When CuBSSe (I2₁2₁2₁) is calculated with DFT-PBEsol (remark: doubtful: two programs disagree under PBEsol), the mean electron effective mass is 0.39 m_e.